Calculated properties

a-InGaZnO4 (cooling rate 3 K/ps), H atom (neighbours Ga at 1.62 Å (which has 3 O), Zn at 1.96 Å (4 O); nearest O at 2.50 and 2.75 Å) at an O vacancy holding one H (charge 0; as H on metal; the missing O was bonded to 1 In, 1 Ga and 2 Zn; nearest metals Ga at 2.0 Å, In at 2.1 Å, Zn at 2.1 Å, Ga at 2.9 Å and Zn at 3.3 Å) by LAK on r2SCAN geometries (remark: a learned potential made the glass; this form is never the stable one in HSE06) => local s spin magnetization inside the PAW sphere 0.009 electrons